Computed values

DFT (PBEsol) gives B2 ScPt a bulk modulus of 151 GPa.
Measurements on In2O3 (R-3c) find a band gap of 3.0 eV (corundum type, approximate). HSE06@PBE gives corundum-type In2O3 (R-3c) a theoretical band gap of 2.4 eV.